DFT results

Q: What does GGA-PBEsol give for a Fe-on-Pb substitution in scrutinyite (lead(IV) oxide) (12.5% Fe) (remark: doubtful: the moment doesn't fit the electron count, so bands are partly filled on this k-mesh)?
A: The calculated ε(lowest unoccupied) − ε(highest occupied) is 0.000 eV.

Task: estimate the N12-SX result for the (001) surface of Cl4 Cs2 Mg1 [I4/mmm, tetragonal] (8.4 Å film) (remark: doubtful: it includes the strain energy of another functional's geometry).
Answer: γ_surf 0.1 J m⁻²

Q: What does GGA-PBEsol give for the (101) surface of Ga3 Nb4 Ta1 [I4/mcm, tetragonal] (11.3 Å film) (remark: doubtful: the average over energy may be far from the value at the Fermi level itself, and can even change the other way)?
A: The average DOS within approximately ±0.2 eV of the Fermi level is 0.887 states/eV per atom.

Task: estimate the HISS result for Te substituting for V in 1T-VS2 [P-3m1] (1 in 9).
Answer: total magnetic moment per cell 9.756 μB and max. atomic spin moment ms 2.003 μB

Task: estimate the HSE result for an I-on-Se substitution (site 4 of 6) in Cd5 Hg1 Se6 [Cm, monoclinic] (1 in 18).
Answer: calculated largest energy gap near the Fermi level 1.088 eV and calculated ε(lowest unoccupied) − ε(highest occupied) 0.000 eV

Task: estimate the GGA-PBEsol result for Hg1 S3 Zn2 [P3m1, trigonal].
Answer: lowest Γ-point phonon frequency excluding acoustic modes (imaginary reported as negative) 32.38 cm-1

Task: estimate the rev-vdW-DF2 result for ordered MoS0.5TeSe0.5 [Pm, monoclinic].
Answer: ΔHf -0.5 eV per atom

Q: What does SCAN+rVV10 give for Ni3Ga [Pm-3m]?
A: The average DOS within approximately ±0.4 eV of the Fermi level is 0.621 states/eV per atom, the DOS spin polarization near EF is -49.05 % and the max. atomic spin moment ms is 0.360 μB.

Task: estimate the GGA-PBEsol result for the (100) surface of Ga3 Pt1 Sr1 [I4mm, tetragonal] (10.9 Å film).
Answer: vacuum work function 3.9 eV

Task: estimate the HSE result for a film, in (101) orientation, of Ag6 Al1 (about 9 Å thick ({771} on the underlying cubic axes), with Zn for the outermost Ag).
Answer: vacuum work function 4.0 eV

Task: estimate the optB86b-vdW result for a neutral Y-site vacancy in As1 Sc1 Se1 Y1 [R3m, rhombohedral] (52-atom cell).
Answer: average DOS within approximately ±0.4 eV of the Fermi level 0.421 states/eV per atom

Task: estimate the r2SCAN+D3(BJ) result for a C-on-N substitution in F5 N2 Sb1 [Immm, orthorhombic] (1 in 8) (remark: doubtful: two programs disagree under rVV10).
Answer: max. atomic spin moment ms 0.291 μB